Simulation summary

Task: estimate the PBE result for NbC in No. 194 (remark: doubtful).
Answer: average band velocity magnitude at E_F 4.287 10⁵ m/s

Task: estimate the LDA result for L12 Ni3Si (-1.6% uniaxial strain along [110]).
Answer: average band velocity magnitude at E_F 1.711 10⁵ m/s